Computed values

Crystal	Symmetry	Case	Theory	Remark	Result
B2 MnPd	Pm-3m	+2.4% biaxial strain in the (001) plane	PBEsol+DMFT	not the ground state	maximum PM-phase persistent d-shell moment 3.990 Bohr magnetons; largest unscreened (instantaneous) d-shell local moment 4.066 Bohr magnetons
tetragonal Mg2Ta2Ti	I4/mmm	-	r2SCAN meta-GGA	without LO-TO splitting	top zone-centre optical mode 253 1/cm
trigonal BaMg2AsSb	P3m1	-	vdW-DF	-	V/N 31 Å³ per atom
rhombohedral Ga3ScO6	R-3	-	DFT (PBEsol)	without LO-TO splitting	top zone-centre optical mode 720 1/cm
orthorhombic Rh2Zr3Cd	Fmmm	in the Rh2CdIn3 lattice	DFT (PBEsol)	-	frequency of the lowest Γ-point optical mode (negative values denote imaginary frequencies) -85.50 1/cm
hexagonal Co4PtNi	P6/mmm	-	DFT (PBEsol)	-	formation energy per atom 0.0 eV atom⁻¹
Pd5Ni	P4/mmm	-	HSE06 hybrid DFT	doubtful	V/N 15 Å³ per atom
Ba2ZnP2	Ibam	-	PET-MAD-S 1.6+D3(BJ) (machine-learned potential)	-	formation energy per atom -1.1 eV atom⁻¹
Na2NiZnO4	P2/m	+1.2% uniaxial strain along [100]	DFT (PBEsol)	-	V/N 10 Å³ per atom
cubic MoGe	Pm-3m	-	DFT-LDA	without LO-TO splitting	top zone-centre optical mode 206 1/cm
tetragonal Mo2CuAl	P4/mmm	-	DFT-LDA	-	V/N 14 Å³ per atom
W2RuNi	Pmm2	-1% uniaxial strain along [001]	r²SCAN-L	-	calculated VBM–CBM gap 0.0 eV